SnPbF4 (space group P4/mmm) by PET-MAD-S 1.6 (machine-learned potential) => shear modulus (VRH average) 22.36 GPa, polycrystalline Young's modulus (Hill) 61.11 GPa, isotropic Poisson ratio (VRH) 0.367, speed of sound (longitudinal, polycrystalline) 4.012 km s⁻¹, transverse acoustic velocity vT in polycrystalline form 1.840 km s⁻¹, elastic Debye temperature θD 240.8 K
In2 Ni1 (space group I4/mcm) by SevenNet-l3i5 (machine-learned potential) => shear modulus (VRH average) 22.76 GPa, polycrystalline Young's modulus (Hill) 62.46 GPa, elastic stiffness coefficient c11 117.3 GPa, elastic stiffness coefficient c12 70.21 GPa, elastic stiffness coefficient c13 61.09 GPa, elastic stiffness coefficient c33 115.0 GPa
Sc2Ta2GaAs (space group F222) by PET-OMAD-S (machine-learned potential) => shear modulus (VRH average) 81.22 GPa, polycrystalline Young's modulus (Hill) 201.2 GPa
Cd4 Hg2 S3 Se3 (space group P3m1) by PBE => shear modulus (VRH average) 15.12 GPa, polycrystalline Young's modulus (Hill) 41.03 GPa, elastic stiffness coefficient c11 72.69 GPa, elastic stiffness coefficient c12 37.39 GPa, elastic stiffness coefficient c13 32.75 GPa